| compound | case | functional | remark | result |
|---|---|---|---|---|
| amorphous InGaZnO4 (cooled at 3 K/ps) | O atom (neighbours Zn at 1.97 Å (which has 4 O), In at 2.15 Å (5 O), In at 2.18 Å (3 O), Zn at 2.27 Å (5 O); 3.51 Å from the defect) at an O vacancy holding one H (charge -1; as H on metal; the missing O was bonded to 1 In, 1 Ga and 1 Zn; nearest metals Ga at 1.6 Å, In at 1.9 Å, Zn at 1.9 Å, Ga at 3.2 Å and In at 3.5 Å) | HSE06 ΔSCF on r²SCAN geometries | not checked against measurements; a learned potential made the glass; metals trap two of the electrons, and in HSE06 such forms are almost never as stable as charge +1; includes a lasting rearrangement of the glass; without the cell's charged background, about 0.2 eV higher per unit of positive charge | core-electron binding energy shift ΔCEBE of O 1s from the O mean in the defect-free film -0.54 eV |
| shorted capacitor of polar (Pca21) Hf0.5Zr0.5O2 (001) on Ti-ended TiN(111) and under W(110) | 8 cation planes thick, ordered alloy, rock-salt TiN and bcc W strained to fit the film, abrupt single-domain model, polarization counted from cubic fluorite, at the top electrode | RPBE on r²SCAN+rVV10 geometries | the same calculation in r2SCAN+rVV10 missed its lab check; includes any change in the interface's bonding | change in the interfacial barrier E_C − E_F on ferroelectric switching (P away from minus toward the electrode) -0.58 eV |
| SiO2(101) (α-cristobalite, 4.9 single silanols/nm²) | band of the symmetric N-C stretch of CH3 bonded to N (one mode per cell) at the reacting site before the step O-Hf(C5H5)(NMe2)(OH)* + H2O → O-Hf(C5H5)(OH)2* + HNMe2 (earlier: HfCp(NMe2)3 binds at O-H and loses NMe2 as HNMe2, then H2O replaces the grafted group's NMe2 with OH, releasing HNMe2), 1.6 nm² per periodic cell | PBEsol | not checked against measurements | infrared intensity per cell for polarization perpendicular to the surface 65 km/mol |
| amorphous ternary oxide containing indium and zinc in a mole ratio of 1 to 2 | O atom (neighbours Zn at 2.01 Å (which has 4 O), Zn at 2.03 Å (5 O), In at 2.05 Å (4 O), In at 2.25 Å (4 O); 2.44 Å from the defect) at an O vacancy (charge 0; the missing O was bonded to 4 In; nearest metals In at 1.7 Å, In at 1.8 Å, In at 2.5 Å, Zn at 2.9 Å and In at 2.9 Å), broadening = 1 eV, energy calibrated to expt. ZnO peak | LAK with a full core hole on r²SCAN geometries | such values missed their lab check; a learned potential made the glass; includes a lasting rearrangement of the glass | photon energy at which the O K-edge absorption cross section first reaches 0.25 Mb 530.99 eV; spectral centroid E_c of the oxygen K-edge absorption in the range 528 to 548 eV 538.59 eV; O K-edge NEXAFS peak position (1st of 4) 531.9 eV; energy of the 2nd of 4 maxima in the oxygen K-edge X-ray absorption spectrum 534.4 eV; E_peak (O K-edge absorption, peak 3 of 4) 537.6 eV; energy position of peak 4 of 4 in the O K-edge X-ray absorption near-edge structure 541.6 eV |
| zincblende zinc selenide | V_Zn–H_i complex, charge -1, atom: Se with 1 H at 1.48 Å and 3 Zn at 2.50 to 2.51 Å, 1.5 Å from the defect | PBEsol ΔSCF on r²SCAN geometries | such values missed their lab check, which had only other elements | ΔE_B(Se 3d) relative to the perfect crystal 0.56 eV |
| 2H-CdS (P6₃mc) doped with I at 6.25% of the S sites (1.2×10²¹ I per cm³) | non-SOC calculation, ordered array of charge-neutral dopants, undoped r2SCAN+rVV10 cell parameters | HSE06 on r²SCAN geometries | not checked against measurements | E_F − E_C (rigid-band approximation, undoped host at the same electron concentration) 1.377 eV; Fermi-level DOS of the undoped crystal in the rigid-band approximation (RBA) at the same electron density n 2.2e+21 per eV per cm³ |
| amorphous phase of In-Ga-Zn-O with 2:1:3 cation stoichiometry | O atom (bonded to 1 In and 2 Zn; 3.48 Å from the defect) at an O vacancy holding one H (charge +1; as H on metal; the missing O was bonded to 3 In; nearest metals In at 2.1 Å, In at 2.2 Å, In at 2.6 Å, Ga at 2.7 Å and Ga at 3.2 Å) | r2SCAN | not checked against measurements; a learned potential made the glass; without the cell's charged background, about 0.2 eV higher per unit of positive charge; with the core hole its sign may differ | O 1s binding energy shift in the initial-state approximation, relative to the O mean in the pristine film -0.17 eV; ΔE_B(O 1s, initial state) with respect to the same site in the defect-free cell 0.16 eV |
| amorphous ternary oxide containing gallium and zinc in a mole ratio of 1 to 5 | Zn atom (bonded to 4 O; 3.53 Å from the defect) at an O vacancy holding one H (charge +1; as H on metal; the missing O was bonded to 4 Zn; nearest metals Zn at 1.6 Å, Zn at 2.0 Å, Zn at 2.1 Å, Zn at 2.9 Å and Zn at 3.5 Å) | LAK on r²SCAN geometries | such values missed their lab check; a learned potential made the glass | ⁶⁷Zn NQCC (C_Q) 14.6 MHz |